oxygen vacancy with 2 incorporated fluorine atoms near the interface of monoclinic HfO₂(001) on amorphous SiO₂, located in the monoclinic-phase HfO₂, 0.8 Å off interface #2 by DFT (r2SCAN) (remark: one site in one model; shallow levels aren't counted) => stable charge across the gap of monoclinic HfO2 0.00 e